Simulation summary

We ran r²SCAN on Ba3Pt3Sn (space group Cmcm) and found that its mean Bader basin volume (Ba) is 27.8 Å³, its mean Bader basin volume (Pt) is 29.3 Å³ and its mean Bader basin volume (Sn) is 29.0 Å³.
We ran r²SCAN on Au₄Zn₅Al (space group C2/m, no. 12) and found that its mean Bader basin volume (Au) is 21.5 Å³, its mean Bader basin volume (Zn) is 12.3 Å³ and its mean Bader basin volume (Al) is 7.6 Å³.
When TlPu₂Cl₆ (space group C2/m, no. 12) is calculated with r2SCAN+U, the mean Bader basin volume (Tl) is 34.6 Å³, the mean Bader basin volume (Pu) is 22.5 Å³ and the mean Bader basin volume (Cl) is 36.4 Å³.
When SrAg₄Bi₂ (space group R3̄m, no. 166) is calculated with r²SCAN, the mean Bader basin volume (Sr) is 21.0 Å³, the mean Bader basin volume (Ag) is 20.5 Å³ and the mean Bader basin volume (Bi) is 35.0 Å³.
When Mg₂Ni₂Al (space group Immm, no. 71) is calculated with r²SCAN, the mean Bader basin volume (Mg) is 6.1 Å³, the mean Bader basin volume (Ni) is 25.9 Å³ and the mean Bader basin volume (Al) is 11.5 Å³.
When Na₂AuP (space group Cmcm, no. 63) is calculated with r²SCAN, the mean Bader basin volume (Na) is 10.0 Å³, the mean Bader basin volume (Au) is 30.6 Å³ and the mean Bader basin volume (P) is 34.7 Å³.
We ran r2SCAN+rVV10 on Na₂SrCl₄ (space group Cmcm, no. 63) and found that its mean Bader basin volume (Na) is 8.9 Å³, its mean Bader basin volume (Sr) is 18.9 Å³ and its mean Bader basin volume (Cl) is 33.3 Å³.
When SrAgScF6 (space group P-31c) is calculated with r²SCAN, the mean Bader basin volume (Ag) is 20.8 Å³, the mean Bader basin volume (Sr) is 17.9 Å³, the mean Bader basin volume (Sc) is 8.1 Å³ and the mean Bader basin volume (F) is 16.7 Å³.
When NdCuGe₂ (space group Cmcm, no. 63) is calculated with r²SCAN, the mean Bader basin volume (Nd) is 20.4 Å³, the mean Bader basin volume (Cu) is 14.5 Å³ and the mean Bader basin volume (Ge) is 21.1 Å³.
When ZrIrAl (space group Amm2, no. 38) is calculated with r²SCAN, the mean Bader basin volume (Zr) is 14.5 Å³, the mean Bader basin volume (Ir) is 24.9 Å³ and the mean Bader basin volume (Al) is 11.2 Å³.
We ran r²SCAN on TiPd₂ (space group I4/mmm, no. 139) and found that its mean Bader basin volume (Ti) is 9.6 Å³ and its mean Bader basin volume (Pd) is 18.1 Å³.
We ran r²SCAN on Ir₆Zn₅Si (space group Immm, no. 71) and found that its mean Bader basin volume (Ir) is 17.5 Å³, its mean Bader basin volume (Zn) is 9.5 Å³ and its mean Bader basin volume (Si) is 8.0 Å³.
When Cu(HSeO3)2·2H2O (space group P21/c) is calculated with r2SCAN+U+rVV10, the mean Bader basin volume (Cu) is 9.7 Å³, the mean Bader basin volume (H) is 1.7 Å³, the mean Bader basin volume (Se) is 13.8 Å³ and the mean Bader basin volume (O) is 15.3 Å³.
We ran r²SCAN on Cu₆Al₅ (space group Cmmm, no. 65) and found that its mean Bader basin volume (Cu) is 17.9 Å³ and its mean Bader basin volume (Al) is 8.1 Å³.
We ran r²SCAN on Ba₃Au₉Sn₂ (space group Immm, no. 71) and found that its mean Bader basin volume (Ba) is 24.8 Å³, its mean Bader basin volume (Au) is 25.1 Å³ and its mean Bader basin volume (Sn) is 22.2 Å³.
When Pt₇Bi (space group Fm3̄m, no. 225) is calculated with r²SCAN, the mean Bader basin volume (Pt) is 16.5 Å³ and the mean Bader basin volume (Bi) is 15.3 Å³.
We ran r²SCAN on ScGa (space group Cmmm, no. 65) and found that its mean Bader basin volume (Sc) is 12.4 Å³ and its mean Bader basin volume (Ga) is 24.8 Å³.
When C30H24CoN4O14 (space group P-1) is calculated with r2SCAN+rVV10, the mean Bader basin volume (N) is 9.3 Å³, the mean Bader basin volume (H) is 4.5 Å³, the mean Bader basin volume (Co) is 9.0 Å³, the mean Bader basin volume (C) is 9.4 Å³ and the mean Bader basin volume (O) is 16.3 Å³.
When LiSc₅S₈ (space group F4̄3m, no. 216) is calculated with r²SCAN, the mean Bader basin volume (Li) is 3.8 Å³, the mean Bader basin volume (Sc) is 10.5 Å³ and the mean Bader basin volume (S) is 31.0 Å³.
We ran r²SCAN on CuMgZn2S4 (space group I-42m) and found that its mean Bader basin volume (Cu) is 13.5 Å³, its mean Bader basin volume (Mg) is 6.3 Å³, its mean Bader basin volume (Zn) is 13.1 Å³ and its mean Bader basin volume (S) is 28.1 Å³.
When AuCrGeSe₃ (space group Cmcm, no. 63) is calculated with r²SCAN, the mean Bader basin volume (Au) is 24.1 Å³, the mean Bader basin volume (Cr) is 11.1 Å³, the mean Bader basin volume (Ge) is 16.9 Å³ and the mean Bader basin volume (Se) is 25.8 Å³.
When V₂Ir₃Ga (space group P4/mmm, no. 123) is calculated with r²SCAN, the mean Bader basin volume (V) is 9.0 Å³, the mean Bader basin volume (Ir) is 18.2 Å³ and the mean Bader basin volume (Ga) is 10.2 Å³.
We ran r2SCAN+U on CuCoV₄O₁₂ (space group P1, no. 1) and found that its mean Bader basin volume (Cu) is 9.1 Å³, its mean Bader basin volume (Co) is 9.1 Å³, its mean Bader basin volume (V) is 7.4 Å³ and its mean Bader basin volume (O) is 15.5 Å³.
We ran r²SCAN on Ni₂IrSi (space group Fmmm, no. 69) and found that its mean Bader basin volume (Ni) is 10.2 Å³, its mean Bader basin volume (Ir) is 17.0 Å³ and its mean Bader basin volume (Si) is 9.2 Å³.